DFT results

DFT (r2SCAN) run on (0001)-oriented EuHg3 surface in No. 194, 7.6 Å film (remark: not the ground state) finished: specific surface energy = 0.6 J m⁻²
DFT (r2SCAN) run on Ni2AuSn2Sb2 in R-3m, (10-11) surface, 3.7 Å film finished: specific surface energy = 0.5 J m⁻²
rev-vdW-DF2 run on (11-20)-oriented TiCu2Al4 surface in No. 160, 7.0 Å film (remark: doubtful: it includes the strain energy of another functional's geometry) finished: specific surface energy = 1.3 J m⁻²
MS-B86bl run on (100)-oriented Mg4PdAl surface in No. 97, 10.1 Å film finished: specific surface energy = 0.9 J m⁻²
DFT-PBEsol run on (110)-oriented In2AsSb surface in No. 122, 8.9 Å film finished: specific surface energy = 0.5 J m⁻²
DFT-PBEsol run on (010)-oriented YNbN2 surface in No. 62, 6.5 Å film finished: specific surface energy = 2.2 J m⁻²
hybrid DFT (HSE06) run on (010)-oriented WAg surface in No. 67, 8.9 Å film (remark: doubtful: it includes the strain energy of another functional's geometry) finished: specific surface energy = 1.8 J m⁻²
BEEF-vdW run on (010)-oriented Cu2HgGeS3Te surface in No. 8, 11.9 Å film (remark: doubtful: it includes the strain energy of another functional's geometry) finished: specific surface energy = 0.3 J m⁻²
MACE-MPA-0 (machine-learned potential) run on rutile VO2 in P42/mnm, (110) surface, 6.4 Å film finished: specific surface energy = 0.5 J m⁻²
PET-OMAD-S (machine-learned potential) run on BaSrIrGa in R3m, (11-20) surface, 6.5 Å film finished: specific surface energy = 0.6 J m⁻²
r2SCAN+rVV10 run on HfNiGe in Pnma, (010) surface, 5.7 Å film finished: specific surface energy = 2.6 J m⁻²
WC run on (110)-oriented MgY2 surface in No. 123, 10.3 Å film (remark: doubtful: it includes the strain energy of another functional's geometry) finished: specific surface energy = 1.1 J m⁻²